Simulation summary

rhombohedral ZnCdTe2 (#160) / PBEsol / volume 31 Å³/atom
CuSnO2 (I4mm) / MACE-MPA-0 (machine-learned potential) / volume 16 Å³/atom